{"formula": "Ba2Nb5O9", "sg": "P4/mmm", "case": "under biaxial strain of +1.5% in the (100) plane", "expt.": "unstrained Ba2Nb5O9 (P4/mmm): a = 4.172, c = 12.24 Å (X-ray diffraction)", "xc": "DFT-r2SCAN", "unit-cell edge length c [Å]": 12.43, "density [g/cm³]": 6.702, "average nearest-neighbor distance [Å]": 2.171, "d_min(O–first shell) [Å]": 1.985, "longest O–neighbour distance in the first coordination sphere [Å]": 2.213, "strain perpendicular to the (100) plane [%]": -0.691}